First-principles data

At the r2SCAN+U level, a (310)-oriented surface of TiLuO₃ in Cc (terminated by Ti₂O₃ over 2 O and O and, on the other side, terminated by Ti₂O₃ over 2 O and TiO) shows an average surface formation energy of 0.98 J m-2 and a mean surface stress (fxx + fyy)/2 (tension positive) of 0.8 N/m.

According to r2SCAN+rVV10, a (001)-oriented surface of InHg₂CuSe₄ in Cm (terminated by a half layer of Cu over Se and, on the other side, terminated by a half layer of Cu over Hg) has an average surface formation energy of 0.41 J m-2 and a mean surface stress (fxx + fyy)/2 (tension positive) of 0.0 N/m.

According to r2SCAN, the (001) surface of La3Mg4Zn4 in Immm (ending in 2 Mg over Zn and, on the other side, ending in La over LaZn2) has an average surface formation energy of 0.91 J m-2 and a mean surface stress (fxx + fyy)/2 (tension positive) of 0.6 N/m.

According to r2SCAN, the (001) surface of Y14ScIn in P4/mmm (ending in 4 Y over Y2ScIn and, on the other side, ending in 4 Y over 4 Y and Y2ScIn) has an average surface formation energy of 0.95 J m-2 and a mean surface stress (fxx + fyy)/2 (tension positive) of 0.4 N/m.

According to r2SCAN, a (101̄0)-oriented surface of FeLa₆Ge₂S₁₄ in P3 (terminated by a half layer of Fe over S) has an average surface formation energy of 0.66 J m-2 and a mean surface stress (fxx + fyy)/2 (tension positive) of 0.3 N/m.

According to r2SCAN, a (201̄)-oriented surface of RhMg₅ in C2/m (terminated by Mg over Mg and Mg and, on the other side, terminated by Mg over Mg and Rh) has an average surface formation energy of 0.84 J m-2 and a mean surface stress (fxx + fyy)/2 (tension positive) of 1.2 N/m.

At the r2SCAN level, a (100)-oriented surface of CoFe₃ in P4/mmm (terminated by 2 Fe over FeCo and, on the other side, terminated by FeCo over 2 Fe) shows an average surface formation energy of 2.66 J m-2 and a mean surface stress (fxx + fyy)/2 (tension positive) of 1.9 N/m.

According to r2SCAN, a (0001)-oriented surface of Co₃CeB₂ in P6/mmm (terminated by 3 Co over CeB₂ and, on the other side, terminated by CeB₂ over 3 Co) has an average surface formation energy of 2.28 J m-2 and a mean surface stress (fxx + fyy)/2 (tension positive) of 2.8 N/m.

At the r2SCAN level, a (011̄)-oriented surface of Ga₃In₇ in P1̄ (terminated by In over In and Ga and, on the other side, terminated by In over Ga) shows an average surface formation energy of 0.50 J m-2 and a mean surface stress (fxx + fyy)/2 (tension positive) of 0.9 N/m.

According to r2SCAN, a (021)-oriented surface of VKP₂S₇ in C2 (terminated by S over S and V and, on the other side, terminated by S over S and P) has an average surface formation energy of 0.24 J m-2, an unoccupied surface-state position below the conduction band edge of 0.42 eV and a mean surface stress (fxx + fyy)/2 (tension positive) of 0.1 N/m.

According to r2SCAN, a (211)-oriented surface of Zn₄P₆N₁₂Se in I4̄3m (terminated by a half layer of N over N and, on the other side, terminated by a half layer of N over 2 P) has an average surface formation energy of 2.12 J m-2 and a mean surface stress (fxx + fyy)/2 (tension positive) of -0.1 N/m.

At the r2SCAN level, a (100)-oriented surface of half-Heusler PtScSb (terminated by Pt over ScSb and, on the other side, terminated by ScSb over Pt) shows an average surface formation energy of 1.52 J m-2 and a mean surface stress (fxx + fyy)/2 (tension positive) of 0.4 N/m.

According to r2SCAN, a (101̄2)-oriented surface of PbAgPr in P6₃mc (terminated by Ag over Pb and 2 Pr and, on the other side, terminated by Pb over Ag and 2 Pr) has an average surface formation energy of 0.93 J m-2 and a mean surface stress (fxx + fyy)/2 (tension positive) of 0.7 N/m.

According to r2SCAN, a (101)-oriented surface of IrRh₃La₂Ge₄ in P4̄m2 (terminated by a half layer of La over RhIr and, on the other side, terminated by a half layer of La over 2 Rh) has an average surface formation energy of 1.48 J m-2 and a mean surface stress (fxx + fyy)/2 (tension positive) of 0.3 N/m.

At the r2SCAN level, a (001)-oriented surface of TiAl3-type InPd₃ (terminated by 2 Pd over PdIn and, on the other side, terminated by PdIn over 2 Pd) shows an average surface formation energy of 1.59 J m-2 and a mean surface stress (fxx + fyy)/2 (tension positive) of 2.5 N/m.

At the r2SCAN level, a (001)-oriented surface of GaInCa₂N₂ in P4mm (terminated by Ga over N and, on the other side, terminated by In over N) shows an average surface formation energy of 1.12 J m-2 and a mean surface stress (fxx + fyy)/2 (tension positive) of 1.3 N/m.